DFT results

Within DFT (r2SCAN), La₆Al₂C [#225] is found to have a V/N of 29.5 Å³ per atom.

N-type conduction in BiSb₃Te₆ [#8] was studied in HSE06 with spin–orbit coupling, where its (S²σ/τ)_max at T = 300 K subject to abs(S) ≥ 100 μV/K equals 5.7 ×10¹⁰ W/(m K² s) and its (S²σ/τ)_max at T = 900 K subject to abs(S) ≥ 100 μV/K equals 18 ×10¹⁰ W/(m K² s).

Ba₃Sc₂S₆ [#139] was studied in r²SCAN with spin–orbit coupling, where its intrinsic a-axis conductivity per unit relaxation time (σa/τ) at T = 600 K equals 1.7e-05 ×10¹⁸ per Ω m s and its relaxation-time-normalized electrical conductivity of the undoped crystal parallel to the c axis at 600 K equals 4e-08 ×10¹⁸ per Ω m s.

Within DFT (r2SCAN), the 197Au Mössbauer spectrum of Cu8AuZn4 [Pmm2] is found to have a quadrupole splitting ΔEQ of Au of 2.30 mm/s, a principal EFG component Vzz at the Au site of 21.7 ×10²¹ V/m² and a quadrupole asymmetry parameter for gold of 0.02.